Formula; Symmetry; System; Theory; Remark; Result
ThWB4; Cmmm; -; r²SCAN; -; average volume per atom 11 Å^3/atom
ζ-Mn2N; -; double counting: following, kelvin: 600; r²SCAN+DMFT at 600 K, paramagnetic; -; "energy gap from paramagnetic DMFT 0.0 eV; highest DMFT-calculated instantaneous local moment along the quantization axis 3.51 μB"
Li2ZnSiTe4; I-4; -; r²SCAN+rVV10; -; K_0 32 GPa
Ti5P3; P6_3/mcm; (10-12) facet; r²SCAN; -; E_vac − E_F 3.9 eV
digenite (Cu9S5); -; (01-15) facet; GGA-PBEsol; -; E_vac − E_F 4.9 eV
BiInS3; P2_1/m; -; r²SCAN+rVV10; -; "ρ 5.19 g/cm^3; energy above the convex hull of competing phases 78 meV atom⁻¹; cohesive energy of the solid 3.41 eV/atom"
Y2NiZn16; R3m; -; r²SCAN; -; K_0 98 GPa
ZrAs2; Pnma; -; derived from the RPA on formation and cohesion (on r²SCAN's orbitals); -; gravimetric heat of formation (RPA, exothermic positive) 1.122 kJ/g
Li4P2O8·4H2O; P2_1/c; -; r²SCAN+rVV10; -; K_0 44 GPa
ordered Sn0.5Ge0.5O2; Cmmm; -; the RPA on formation and cohesion (on r²SCAN's orbitals); -; RPA atomization energy per atom 4.69 eV/atom
beta-MnB; -; -; r²SCAN; -; K_0 271 GPa
TiV3; P4/nmm; -; r²SCAN; -; average volume per atom 15 Å^3/atom
Ag3PSe4; Pmn2_1; -; r²SCAN+rVV10; -; average volume per atom 24 Å^3/atom
double perovskite Ba2ScNbO6; Fm-3m; -; HSE; -; computed direct band gap 4.23 eV
YZr4O9; P1; (1 -1 1) facet; r²SCAN; may be polar; surface energy σ 1.1 J/m2
ZrGe2O6; P-31m; (10-11) facet; r²SCAN; -; ionization potential 7.4 eV
CaF2-type NiSi2; -; (1 1 0) facet, NSP calculation; r²SCAN; -; surface energy σ 1.2 J/m2
BiInO4; Cmmm; -; derived from the RPA on formation and cohesion (on r²SCAN's orbitals); -; E_form(RPA) normalised by the number of O atoms -1.93 eV
TaFeGe; Pnma; (2 1 0) facet; r²SCAN; -; surface energy σ 1.8 J/m2
NiB; Cmcm; -; r²SCAN; -; "modulus of rigidity 121 GPa; elastic modulus (E) 318 GPa"
Ti2SnO6; P-31m; -; AMSET (on r²SCAN+U's bands); -; "electron mobility in the cell 55.6 cm2/V·s; hole drift mobility in the PV cell 25.9 cm2/V·s"
Rb2ZnH4; Pnma; -; HSE; -; computed direct band gap 5.23 eV
ScHfSi2; Amm2; (110) surface; r²SCAN; -; surface energy σ 1.5 J/m2
Sr2FePdO6; R-3; -; r²SCAN; -; "maximum local moment m_max 3.00 μB; saturation magnetic polarisation J_s 0.00 T; absolute spin polarisation at the Fermi level 0.00 %; lowest energy among non-FM spin configurations, referenced to FM -18 meV per magnetic atom"
NaCl-type BaTe; -; -; derived from diffusion Monte Carlo on cohesion (with LDA's fixed nodes) and from the RPA on formation and cohesion (on r²SCAN's orbitals); -; RPA underestimation of the cohesive energy 0.19 eV/atom
Co7Zn; P-6m2; -; the RPA on formation and cohesion (on r²SCAN's orbitals); from ferromagnetic hcp Co; energy of formation from the elements within the RPA 0.05 eV/atom
Heusler Co2FeGe; Fm-3m; (211) surface; r²SCAN; -; E_vac − E_F 4.3 eV
ordered AlSb0.5As0.5; I-42d; -; HSE06 with spin-orbit coupling; -; "ΔE_g (smallest vertical gap minus band gap, HSE06 with SOC) 0.00 eV; SOC-induced band gap narrowing (HSE06) 0.15 eV; HSE06 band gap without SOC 1.82 eV"
YMn4Al8; I4/mmm; (0 0 1) facet; r²SCAN; -; surface energy σ 1.7 J/m2
Hf3AlO; Cmcm; -; r²SCAN; -; formation enthalpy -1.3 eV/atom
Mn2ZnN; Cmcm; -; PBEsol+DMFT at 600 K with a fixed double counting; -; proportion of states on the magnetic ions at the poorer edge of the DMFT band gap, defined as 0 if the gap is absent or set by a broad band 0.00 %
Mn3Ni5; Cmmm; -; r²SCAN+rVV10; -; magnetization M 0.7 μ_B/atom